Simulation summary

BaCaNi4Ge2 (P-6m2), (11-20) surface, 10.2 Å film / BLYP / WF 2.90 eV
Y5C (R-3m) / PBEsol / electronic density of states near the Fermi level (within about 0.4 eV) 1.165 states/eV per atom
Sc₄Rh₃Cu (P4/mmm, #123), neutral N at an interstitial site, 32-atom cell, from the pure elements / r2SCAN (remark: doubtful) / energy of formation -2.16 eV
NbSnPt₂S₈ (C2/m, #12), neutral antisite Sn on the Pt sublattice, 24-atom cell, from the pure elements / rVV10 (remark: doubtful: the cells may differ in a second way, such as a distortion that only some of them made, so their differences needn't come from the stated change) / energy of formation -0.26 eV
antifluorite Na2Se (Fm-3m), P substituting for Se, 1 in 8 / DD-r2SCANH / total magnetic moment per cell 1 μB / largest atomic spin magnetic moment 0.336 μB
PdAuCuSn2 (P3m1), (11-20) surface, 6.6 Å film / r2SCAN (remark: doubtful) / electronic density of states near the Fermi level (within about 0.2 eV) 0.473 states/eV per atom
Sc3O (R-3c), (10-10) surface, 8.1 Å film / PBEsol / electronic density of states near the Fermi level (within about 0.2 eV) 1.232 states/eV per atom
Rh3BSn (P4/mbm) / r2SCAN+SOC (remark: doubtful: it includes the strain energy of another functional's geometry) / ΔHf -0.45 eV atom⁻¹